| formula | space group | case | functional | remark | result |
|---|---|---|---|---|---|
| (110)-oriented Ni₃CuAl₂ surface | P4/mmm, #123 | film 4.1 angstroms in thickness | MS-B86bl | - | computed energy gap 0.0 eV |
| Nb2PtSi2 | C2/m | Co substituting for Pt, 1 in 6 | r²SCAN+rVV10 | - | near-Fermi-level density of states (DOS, window half-width ≈ 0.4 eV) 0.398 states/eV per atom |
| UPb₂TeO₈ | P2₁/c, #14 | neutral vacant oxygen site (site 3 of 4), 24 atoms per supercell | B3PW91 | doubtful | computed max. energy gap near E_F 1.265 eV |
| Sn3GeSi10 | R3m | neutral Sn vacancy (site 1 of 3), 42-atom cell, from the pure elements | r²SCAN | doubtful: a label or description may not fit the structure that was computed | defect formation energy 1.8 eV |
| NbRh₇ | Fm3̄m, #225 | neutral carbon interstitial defect, supercell size: 32 atoms, chemical potential limit: Nb-rich | r²SCAN+rVV10+SOC | - | defect formation energy 0.9 eV |
| Sc₂In₃GaN₆ | C2/m, #12 | neutral vacant indium site (site 2 of 2), supercell size: 36 atoms, reference: pure elements | PBEsol | doubtful | defect formation energy 3.8 eV |
| Ba₄BiP | P4/mmm, #123 | neutral vacant bismuth site, 24 atoms per supercell | r²SCAN+rVV10 | - | near-Fermi-level density of states (DOS, window half-width ≈ 0.4 eV) 0.742 states/eV per atom |
| (110)-oriented LuAu₄ surface | I4/m, #87 | film 14.1 angstroms in thickness | BEEF-vdW | - | WF 5.0 eV |